{"compound": "InZn3(110) slab", "space_group": "Cmcm, no. 63", "system": "d_slab = 9.7 Å", "method": "DFT-HSE06", "remark": "doubtful", "density of electronic states g(E) within roughly 0.2 eV on either side of the Fermi level [states/eV per atom]": 0.301}